* hexagonal SrTe (space group P63/mmc, #194): an independent-particle absorption spectrum (r²SCAN, shifted to HSE06's gap) birefringence at 589 nm 0.026, refractive index at a wavelength of 589 nm 2.45, calculated energy of the absorption threshold above the fundamental gap 0.60 eV; vs experiment: SrTe (Fm-3m): refractive index 2.41 (at 589 nm)
* cubic Rh2Yb (space group Fd-3m, #227): r2SCAN largest atomic magnetic moment 0.45 μB, saturation magnetic polarisation J_s 0.00 T, absolute value of the spin polarization at E_F 0.0 %, energy advantage of parallel spin alignment over the best alternative arrangement -24 meV per magnetic atom
* cubic PdRuSc2 (space group Fm-3m, #225): phonons alone in r²SCAN, at 300 K mean free path of conduction electrons at 300 K with the r2SCAN meta-GGA 36.4 nm
* Zn2NF (space group Pmc21): the Wannier-Mott model (on r²SCAN's masses and permittivity) a_exc (Wannier-Mott) 10.6 Å, E_b (Wannier-Mott) 0.161 eV
* rhombohedral Ga5Sr5Si3H2 (space group R3m, #160): PBEsol logarithmic average phonon frequency ω_log 9.7 meV, λ_L (clean limit) 89 nm, clean-limit coherence length 190 nm, relative width of the superconducting gap distribution on the Fermi surface 138 %, product λ⟨ω²⟩ of EPC constant and mean square phonon frequency 221 meV²
* tetragonal SnMgLi2Te4 (space group I-4, #82): r²SCAN+rVV10 calculated Kane energy parameter of the lowest vertical band-to-band transition 1.70 eV, calculated energy of the absorption threshold above the fundamental gap 0.31 eV
* tetragonal NiV5Ge2 (space group I4/mcm, #140): PBEsol ΔE_f -0.4 eV per atom
* tetragonal Be3Pd2Ni (space group P4/mmm, #123): r2SCAN mass density 8.00 g cm⁻³, energy above the convex hull of competing phases 19 meV/atom, cohesive energy 4.56 eV per atom, N(E_F) 0.33 per eV per atom